Experiment gives MnN (θ, tetragonally distorted rocksalt, I4/mmm) an ordered moment of 3.3 μB (for Mn, 298 K, neutron powder diffraction). manganese mononitride (MnN) (P6₃/mmc) was studied in DFT-r2SCAN, where its largest atomic moment equals 3.20 μB, its magnetisation equals 0.00 T, its size of the spin polarisation at Fermi level equals 0.00 % and its lead of parallel spins over the best other order equals -226 meV per magnetic atom.
Within DFT-r2SCAN, Co3Ir (P21/m) is found to have a largest atomic moment of 2.01 μB, a magnetisation of 1.50 T, a size of the spin polarisation at Fermi level of 40 % and a lead of parallel spins over the best other order of 37 meV per magnetic atom.
K₆MnSe₄ (P6₃mc) was studied in r2SCAN+rVV10, where its largest atomic moment equals 4.29 μB, its magnetisation equals 0.00 T and its lead of parallel spins over the best other order equals -1 meV per magnetic atom.
Within DFT-r2SCAN, Pt₁₅RuAsS₁₅ (P1) (remark: the magnetic order is undecided) is found to have a largest atomic moment of 0.66 μB, a magnetisation of 0.02 T and a lead of parallel spins over the best other order of -1 meV per magnetic atom.
CsKLi₂Mn₄As₄ (P4mm) was studied in DFT-r2SCAN, where its largest atomic moment equals 4.06 μB, its magnetisation equals 0.00 T and its lead of parallel spins over the best other order equals -385 meV per magnetic atom.
Within DFT-r2SCAN, Ni₂Pt (I4₁/amd) is found to have a largest atomic moment of 0.96 μB, a magnetisation of 0.66 T, a size of the spin polarisation at Fermi level of 80 % and a lead of parallel spins over the best other order of 40 meV per magnetic atom.
Experimentally, SrMnO3 (cubic, Pm-3m) has an ordered moment of 2.6 μB (for Mn, 77 K). Within r2SCAN+rVV10, strontium manganite (SrMnO₃) (Pnma) is found to have a largest atomic moment of 2.38 μB, a magnetisation of 0.00 T and a lead of parallel spins over the best other order of -150 meV per magnetic atom.
MnIn₂₃As₈Se₂₃Br (Cm) was studied in r2SCAN+rVV10 (remark: the magnetic order is undecided), where its largest atomic moment equals 4.22 μB, its magnetisation equals 0.00 T and its lead of parallel spins over the best other order equals -1 meV per magnetic atom.